Simulation summary

(120) KHS3 surface (space group P21, no. 4); r²SCAN+rVV10; surface energy per unit area 0.28 J/m²
Ag2PbP2O7 (space group P-1), (010) surface; r2SCAN (remark: perhaps lowered by a distortion); surface energy per unit area 0.38 J/m²
Ni2Ga2Si (space group P-3m1); r2SCAN; elastic shear modulus 82 GPa; Young's modulus E 210 GPa
(11-1) CrNaSi2O6 surface (space group C2/c, no. 15); r²SCAN+U; surface energy per unit area 1.30 J/m²